Computed values

the bcc Mo(110) / one sheet of graphene / fcc Cu(111) junction (from the bottom layer upward, supercells of 7:9:9 surface cells, maximum applied strain 2.4%, layer-to-layer rotations of 6° then 0° in the close-packed rows, zigzag rows for the sheet) was studied in r²SCAN+rVV10 (remark: an idealized interface), where its interlayer spacing (between the lower Mo and the graphene) equals 2.28 Å and its shortest Mo-C distance (between the lower Mo and the graphene) equals 2.24 Å. Within r²SCAN, the bcc Mo(110) / 4 atomic planes of hcp Ti(0001) / fcc Cu(111) junction (listed from the bottom up, matched at 10:9:12 surface cells, strained by up to 1.9%, each crystal's close-packed rows turned from the last one's by 0° then 29°) (remark: an idealized interface) is found to have an interlayer spacing (between the lower Mo and the Ti) of 2.29 Å and a shortest Mo-Ti distance (between the lower Mo and the Ti) of 2.66 Å. the fcc-Rh(111)/bcc-Mo(110)/fcc-Rh(111) double interface enclosing 7 atomic planes of Mo (lowest layer named first, shared in-plane supercell holding 6:5:6 surface cells, peak strain 3%, angle between close-packed rows across the lower interface 19°, across the upper 19°, metal on the two sides in twinned orientations) was studied in r²SCAN (remark: an idealized interface), where its interlayer spacing (between the lower Rh and the Mo) equals 2.24 Å and its shortest Rh-Mo distance (between the lower Rh and the Mo) equals 2.42 Å. Within r²SCAN, the hcp Ru(0001) / 6 atomic planes of O-terminated rutile RuO2(100) / hcp Ru(0001) junction (bottom → top, 12:5:12 surface cells, ε_max = 3%, close-packed rows ∥) (remark: an idealized interface; a layer is distorted or partly rebuilt) is found to have an interlayer spacing (between the lower Ru and the RuO2) of 1.60 Å, a shortest Ru-O distance (between the lower Ru and the RuO2) of 2.03 Å and a shortest Ru-Ru distance (between the lower Ru and the RuO2) of 2.52 Å. Within r²SCAN, hcp ruthenium(0001) / CsCl-structured IrAl(110) (stack given from the bottom up, 10/5 in-plane cell matching, maximum strain 2.4%, parallel close-packed rows) (remark: an idealized interface) is found to have an interlayer spacing (between the lower Ru and the upper IrAl) of 2.28 Å, a shortest Ru-Al distance (between the lower Ru and the upper IrAl) of 2.57 Å and a shortest Ru-Ir distance (between the lower Ru and the upper IrAl) of 2.66 Å. the bcc Mo(110) / Al4-terminated Pnma Al3Ni(011) junction (bottom-to-top order, 8:1 surface-cell match, maximum strain 2.2%, 12° twist between close-packed rows of successive crystals) was studied in r²SCAN (remark: an idealized interface), where its interlayer spacing (between the lower Mo and the upper Al3Ni) equals 2.16 Å, its shortest Mo-Al distance (between the lower Mo and the upper Al3Ni) equals 2.55 Å and its shortest Mo-Ni distance (between the lower Mo and the upper Al3Ni) equals 2.66 Å. the fcc Cu(111) / Mo-terminated W5Si3-type Mo5Si3(110) junction (stack given from the bottom up, 12/2 in-plane cell matching, maximum strain 1.9%, parallel close-packed rows) was studied in r²SCAN (remark: an idealized interface), where its interlayer spacing (between the lower Cu and the upper Mo5Si3) equals 1.73 Å, its shortest Cu-Si distance (between the lower Cu and the upper Mo5Si3) equals 2.32 Å and its shortest Cu-Mo distance (between the lower Cu and the upper Mo5Si3) equals 2.52 Å. the Mo-terminated A15 Mo3Al(001) / 4 atomic planes of hcp Ru(0001) / Mo-terminated A15 Mo3Al(001) junction (listed from the bottom up, matched at 4:15:4 surface cells, strained by up to 2.3%, each crystal's close-packed rows turned from the last one's by 14° then 14°) was studied in r²SCAN (remark: an idealized interface; a layer is distorted or partly rebuilt; a lower structure may exist), where its interlayer spacing (between the lower Mo3Al and the Ru) equals 1.32 Å, its shortest Al-Ru distance (between the lower Mo3Al and the Ru) equals 2.51 Å and its shortest Mo-Ru distance (between the lower Mo3Al and the Ru) equals 2.45 Å. the fcc Cu(111) / 7 atomic planes of Ta-terminated WC-type TaN(0001) / fcc Cu(111) junction (lowest layer named first, shared in-plane supercell holding 4:3:4 surface cells, peak strain 0.4%, angle between close-packed rows across the lower interface 30°, across the upper 30°, metal on the two sides in twinned orientations) was studied in r²SCAN (remark: an idealized interface), where its interlayer spacing (between the lower Cu and the TaN) equals 2.30 Å, its shortest Cu-N distance (between the lower Cu and the TaN) equals 3.83 Å and its shortest Cu-Ta distance (between the lower Cu and the TaN) equals 2.54 Å. the hcp Ru(0001) / 7 atomic planes of Ta-terminated rock-salt TaN(111) / 3 atomic planes of hcp Ru(0001) / fcc Cu(111) junction (listed from the bottom up, matched at 12:9:12:13 surface cells, strained by up to 1.4%, each crystal's close-packed rows turned from the last one's by 30° then 30° then 16°) was studied in r²SCAN (remark: an idealized interface; a lower structure may exist), where its interlayer spacing (between the Ru and the upper Cu) equals 2.28 Å and its shortest Ru-Cu distance (between the Ru and the upper Cu) equals 2.46 Å. the D513 Ni2Al3(11-20) / 4 atomic planes of hcp Ru(0001) / D513 Ni2Al3(11-20) junction (listed from the bottom up, matched at 2:11:2 surface cells, strained by up to 3%, each crystal's close-packed rows turned from the last one's by 2° then 2°) was studied in r²SCAN (remark: an idealized interface), where its interlayer spacing (between the Ru and the upper Ni2Al3) equals 2.17 Å, its shortest Ru-Al distance (between the Ru and the upper Ni2Al3) equals 2.52 Å and its shortest Ru-Ni distance (between the Ru and the upper Ni2Al3) equals 2.49 Å. Within r²SCAN, the fcc Cu(111) / bcc W(110) junction (listed from the bottom up, matched at 9:7 surface cells, strained by up to 1.3%, each crystal's close-packed rows turned from the last one's by 7°) (remark: an idealized interface) is found to have an interlayer spacing (between the lower Cu and the upper W) of 2.24 Å and a shortest Cu-W distance (between the lower Cu and the upper W) of 2.61 Å. the bcc Mo(110) / L12 Zr3Al(111) junction (stack given from the bottom up, 18/4 in-plane cell matching, maximum strain 2.3%, parallel close-packed rows) was studied in r²SCAN (remark: an idealized interface), where its interlayer spacing (between the lower Mo and the upper Zr3Al) equals 2.39 Å, its shortest Mo-Al distance (between the lower Mo and the upper Zr3Al) equals 2.74 Å and its shortest Mo-Zr distance (between the lower Mo and the upper Zr3Al) equals 2.79 Å. the bcc W(110) / 4 atomic planes of Mo2N (fcc metal with ordered N in half of its octahedral holes)(001) / bcc W(110) junction (written from the bottom layer up, lattice-matched with 8:3:8 surface cells, strains up to 2.7%, close-packed rows misoriented by 8° at the lower interface and 8° at the upper) was studied in r²SCAN (remark: an idealized interface; a layer is distorted or partly rebuilt), where its interlayer spacing (between the Mo2N and the upper W) equals 2.25 Å, its shortest N-W distance (between the Mo2N and the upper W) equals 2.13 Å and its shortest Mo-W distance (between the Mo2N and the upper W) equals 2.50 Å. the Ta-terminated rock-salt TaN(111) / hcp Ru(0001) junction (bottom-to-top order, 3:4 surface-cell match, maximum strain 0.2%, 30° twist between close-packed rows of successive crystals) was studied in r²SCAN (remark: an idealized interface), where its interlayer spacing (between the lower TaN and the upper Ru) equals 2.21 Å, its shortest N-Ru distance (between the lower TaN and the upper Ru) equals 3.63 Å and its shortest Ta-Ru distance (between the lower TaN and the upper Ru) equals 2.45 Å. Within r²SCAN, the fcc Cu(111) / C54 TiSi2(001) junction (bottom → top, 13:4 surface cells, max. strain 2.4%, θ = 15° between close-packed rows of successive crystals, axes a < b < c) (remark: an idealized interface) is found to have an interlayer spacing (between the lower Cu and the upper TiSi2) of 2.13 Å, a shortest Cu-Si distance (between the lower Cu and the upper TiSi2) of 2.30 Å and a shortest Cu-Ti distance (between the lower Cu and the upper TiSi2) of 2.44 Å.